When Al at the Σ11 (332)[1-10] symmetric tilt grain boundary in bcc Mo (one solute atom per 0.93 nm²) is calculated with GGA-PBEsol (remark: the same calculation in r2SCAN missed its lab check), the solute binding energy at the most stable site relative to a substitutional site in bulk Mo, negative if bound is -0.07 eV.